Computed values

Task: estimate the r2SCAN+rVV10 result for a freestanding (011)-oriented Hf0.5Zr0.5O2 thin film 12 cation layers thick, cut from the ferroelectric orthorhombic Pca2_1 phase (c-axis polarization, alternating hafnium and zirconium planes, uptake of 1 OH⁻ per 37 Å² on the positive face and as many H⁺ on the negative face) (remark: not checked against measurements).
Answer: mean bond length of O bound to 2 cations (at the polarization's positive face) 1.98 Å, mean Bader charge of O bound to 2 cations (at the polarization's positive face) -1.25 e, mean bond length of O bound to 3 cations (at the polarization's positive face) 2.10 Å, mean Bader charge of O bound to 3 cations (at the polarization's positive face) -1.30 e, mean bond length of OH bound to 1 cation (at the polarization's positive face) 1.93 Å and mean Bader charge of OH bound to 1 cation (at the polarization's positive face) -0.63 e